{"formula": "Na4SnGe2S6", "sg": "C2", "xc": "hybrid DFT (HSE06)", "magnetic moment [μB per atom]": 0.00}
{"formula": "pseudocubic Si₃P₄", "sg": "P4̄3m, cubic", "xc": "DFT (r2SCAN)", "electronic permittivity by r2SCAN": 11.58}
{"formula": "wurtzite boron monophosphide", "sg": "P6₃mc, hexagonal", "xc": "hybrid DFT (HSE06)", "calculated band gap [eV]": 1.70, "experiment": "BP (adamantine, F-43m): band gap 2.0 eV (300 K)"}
{"formula": "cubic BaSc₂Se₄", "sg": "Fd3̄m, cubic", "xc": "DFT (r2SCAN)", "density [g/cm³]": 4.22, "energy above competing phases [meV/atom]": 193, "cohesive energy [eV/atom]": 4.82}
{"formula": "monoclinic MgSnAsP (201̄) surface", "sg": "Cc, monoclinic", "xc": "r²SCAN+rVV10", "surface energy [J/m²]": 0.84}
{"formula": "hexagonal HfSe", "sg": "P6̄m2, hexagonal", "xc": "r²SCAN+rVV10", "spin polarisation of the current, negative for the minority spin [%]": 0.00, "root-mean-square Fermi velocity [10⁵ m/s]": 3.28, "lowest plasma frequency of any direction [eV]": 0.86, "resistivity times mean free path [10⁻¹⁶ Ω m²]": 218.0, "resistivity times mean free path, along the best axis [10⁻¹⁶ Ω m²]": 186.4, "resistivity times mean free path, along the worst axis [10⁻¹⁶ Ω m²]": 238.3}
{"formula": "orthorhombic MgNi₃Si₂", "sg": "Imm2, orthorhombic", "xc": "DFT (r2SCAN)", "phonon-limited resistivity at 300 K along the best direction in r2SCAN [μΩ cm]": 22.17, "ratio of the highest to the lowest resistivity by direction in r2SCAN": 1.43, "phonon-limited resistivity at 77 K by Ziman's formula in r2SCAN [μΩ cm]": 3.74, "rise of the phonon-limited resistivity with temperature at 300 K in r2SCAN [% per K]": 0.382, "Drude lifetime of the electrons at 300 K in r2SCAN [fs]": 19.4, "plasma energy in r2SCAN [eV]": 3.09}
{"formula": "InOBr", "sg": "Pmmn", "xc": "Boltzmann equation in r²SCAN+rVV10", "share of the lattice thermal conductivity that is tunnelling between modes at 300 K by the Boltzmann equation in r2SCAN [%]": 1.67, "ratio of the best direction's lattice thermal conductivity to the worst's at 300 K by the Boltzmann equation in r2SCAN": 10.52, "lattice thermal conductivity in r2SCAN with dispersion forces at 300 K in the worst direction [W/(m K)]": 0.66, "mean width of the phonons, as a share of their frequency, in r2SCAN with dispersion forces at 300 K [%]": 2.6, "mean lattice thermal conductivity at 300 K by the Boltzmann equation in r2SCAN [W/(m K)]": 4.77}